Simulation summary

According to r²SCAN+D3(BJ), orthorhombic CCl2F3I in Cmce (uniaxially strained by -1.2% along [001]) has a maximum first-shell F–neighbour separation r_max of 1.317 Å and a mean transverse strain ε_trans of 0.398 %.

According to HSE06+D3, CF5NS2 in P-1 (at 3 GPa) has a maximum first-shell F–neighbour separation r_max of 1.583 Å and a volume change of -16.89 %.